Computed values

Within MACE-MPA-0 (machine-learned potential), Hf4GaSi (I422) (remark: without LO-TO splitting) is found to have a highest zone-center phonon frequency of 223 cm-1.